1. InTe$_{6}$Zr$_{3}$ (P2$_{1}$/m, No. 11): r²SCAN+rVV10 number of electrons in occupied 5s states per In atom 1.8, E$_{F}$-referenced center of mass of the occupied In 5s partial DOS -3.97 eV, number of electrons in occupied 5p states per In atom 1.2, number of electrons in occupied 4d states per Zr atom 2.9, E$_{F}$-referenced center of mass of the occupied Zr 4d partial DOS -2.85 eV, number of electrons in occupied 5s states per Te atom 1.8
2. N$_{2}$NbSn$_{2}$Ti$_{3}$ (P3m1, No. 156): DFT (r2SCAN) number of electrons in occupied 5p states per Sn atom 2.8, E$_{F}$-referenced center of mass of the occupied Sn 5p partial DOS -3.75 eV, number of electrons in occupied 2p states per N atom 4.1, E$_{F}$-referenced center of mass of the occupied N 2p partial DOS -5.82 eV
3. Ac$_{2}$LiPt$_{4}$Si$_{3}$ (P-4m2, No. 115): DFT (r2SCAN) number of electrons in occupied 6d states per Ac atom 2.3, E$_{F}$-referenced center of mass of the occupied Ac 6d partial DOS -3.29 eV, number of electrons in occupied 5f states per Ac atom 0.5, E$_{F}$-referenced center of mass of the occupied Ac 5f partial DOS -3.38 eV, number of electrons in occupied 5d states per Pt atom 9.0, E$_{F}$-referenced center of mass of the occupied Pt 5d partial DOS -3.80 eV
4. LaY2InN (P4/mmm): DFT (r2SCAN) number of electrons in occupied 5s states per In atom 1.1, E$_{F}$-referenced center of mass of the occupied In 5s partial DOS -5.66 eV, number of electrons in occupied 5p states per In atom 2.5, E$_{F}$-referenced center of mass of the occupied In 5p partial DOS -1.60 eV, number of electrons in occupied 2p states per N atom 4.1, E$_{F}$-referenced center of mass of the occupied N 2p partial DOS -3.66 eV
5. MgMn2(PO4)2 (P-1): r²SCAN+U number of electrons in occupied 3d states per Mn atom 5.2, Mn 3d-band center vs. VBM (occupied states) -2.26 eV, number of electrons in occupied 3p states per P atom 1.0, P 3p-band center vs. VBM (occupied states) -6.25 eV, number of electrons in occupied 2p states per O atom 5.1, O 2p-band center vs. VBM (occupied states) -4.00 eV
6. Te$_{3}$Y$_{2}$ (P-1, No. 2): r²SCAN+rVV10 number of electrons in occupied 4d states per Y atom 1.8, number of electrons in occupied 5s states per Te atom 1.7, Te 5s-band center vs. VBM (occupied states) -10.47 eV, number of electrons in occupied 5p states per Te atom 4.6, Te 5p-band center vs. VBM (occupied states) -2.03 eV
7. BaLaSi (Pnma, No. 62): DFT (r2SCAN) number of electrons in occupied 3p states per Si atom 3.4, E$_{F}$-referenced center of mass of the occupied Si 3p partial DOS -1.68 eV
8. Rh$_{9}$Ti$_{2}$W (R3m, No. 160): DFT (r2SCAN) number of electrons in occupied 3d states per Ti atom 2.7, E$_{F}$-referenced center of mass of the occupied Ti 3d partial DOS -2.34 eV, number of electrons in occupied 5d states per W atom 4.8, E$_{F}$-referenced center of mass of the occupied W 5d partial DOS -3.27 eV, number of electrons in occupied 4d states per Rh atom 8.2, E$_{F}$-referenced center of mass of the occupied Rh 4d partial DOS -3.02 eV
9. MgPSeS2 (C2/m): r²SCAN+rVV10 number of electrons in occupied 3p states per P atom 3.0, number of electrons in occupied 4p states per Se atom 4.7, Se 4p-band center vs. VBM (occupied states) -1.89 eV, number of electrons in occupied 3p states per S atom 4.8, S 3p-band center vs. VBM (occupied states) -2.47 eV
10. Br$_{6}$KLiW (P-31c, No. 163): r²SCAN+U+rVV10 number of electrons in occupied 3p states per K atom 6.0, K 3p-band center vs. VBM (occupied states) -12.47 eV, number of electrons in occupied 5d states per W atom 4.3, number of electrons in occupied 4p states per Br atom 5.5, Br 4p-band center vs. VBM (occupied states) -2.02 eV
11. GdNi2SiH (Cmcm): DFT (r2SCAN) number of electrons in occupied 3p states per Si atom 3.1, E$_{F}$-referenced center of mass of the occupied Si 3p partial DOS -3.71 eV, number of electrons in occupied 1s states per H atom 1.2, E$_{F}$-referenced center of mass of the occupied H 1s partial DOS -6.26 eV
12. C$_{17}$H$_{12}$BrClN$_{2}$O (P-1, No. 2): r²SCAN+rVV10 number of electrons in occupied 2p states per C atom 2.8, C 2p-band center vs. VBM (occupied states) -5.08 eV, number of electrons in occupied 1s states per H atom 0.7, H 1s-band center vs. VBM (occupied states) -6.05 eV, number of electrons in occupied 2p states per O atom 4.6, O 2p-band center vs. VBM (occupied states) -3.61 eV
13. La$_{2}$O$_{8}$RhRu (P-1, No. 2): DFT (r2SCAN) number of electrons in occupied 4d states per Ru atom 5.5, Ru 4d-band center vs. VBM (occupied states) -4.37 eV, number of electrons in occupied 2p states per O atom 4.7, O 2p-band center vs. VBM (occupied states) -3.00 eV
14. C12H16NiS8 (P1): r²SCAN+rVV10 number of electrons in occupied 3d states per Ni atom 8.7, Ni 3d-band center vs. VBM (occupied states) -2.25 eV, number of electrons in occupied 2p states per C atom 3.2, number of electrons in occupied 1s states per H atom 0.6, H 1s-band center vs. VBM (occupied states) -5.91 eV, number of electrons in occupied 3p states per S atom 4.1
15. Cs2GeI2Br2 (I4/mmm): r²SCAN+rVV10 number of electrons in occupied 5p states per Cs atom 6.0, Cs 5p-band center vs. VBM (occupied states) -8.01 eV, number of electrons in occupied 4s states per Ge atom 1.9, Ge 4s-band center vs. VBM (occupied states) -6.92 eV, number of electrons in occupied 4p states per Ge atom 1.8, number of electrons in occupied 5p states per I atom 5.5
16. Na$_{2}$S$_{6}$Sb$_{2}$Ti (C2/m, No. 12): DFT (r2SCAN) number of electrons in occupied 3d states per Ti atom 2.6, Ti 3d-band center vs. VBM (occupied states) -3.18 eV, number of electrons in occupied 5s states per Sb atom 1.9, Sb 5s-band center vs. VBM (occupied states) -8.58 eV, number of electrons in occupied 5p states per Sb atom 2.3, number of electrons in occupied 3p states per S atom 4.8